Simulation summary

## BaRhIrSn2 (I-4m2)
DFT-LDA results
near-Fermi-level density of states (DOS, window half-width ≈ 0.2 eV): 0.408 states/eV per atom

## NbWSSe3 (P3m1)
GFN1-xTB (tight binding) results
remark: doubtful: it relaxed to a cell whose proportions differ from the given one's by over 8%
near-Fermi-level density of states (DOS, window half-width ≈ 0.2 eV): 0.804 states/eV per atom

## AuGaTe2 (P3m1)
r²SCAN+rVV10 results
near-Fermi-level density of states (DOS, window half-width ≈ 0.2 eV): 0.605 states/eV per atom

## HfTi₂Au₂NiAl₃ (Amm2, no. 38), using the HfTi₂Rh₂NiAl₃ cell parameters
r²SCAN+rVV10 results
near-Fermi-level density of states (DOS, window half-width ≈ 0.2 eV): 0.612 states/eV per atom